Calculated properties

At the HSE06 on r²SCAN geometries level, an O atom (bonded to 1 Ga and 3 Zn; to 1 Ga and 2 Zn without the defect; 3.19 Å from the defect) at an O vacancy holding one H (charge +1; as H on metal; the missing O was bonded to 1 In and 2 Zn; nearest metals Zn at 1.8 Å, In at 2.2 Å, Zn at 2.3 Å, In at 2.8 Å and Ga at 3.1 Å) in amorphous InGaZnO4 (cooled at 270 K/ps) (remark: such values missed their lab check; a learned potential made the glass; includes a lasting rearrangement of the glass) shows an oxygen-17 quadrupolar coupling C_Q of -3.91 MHz.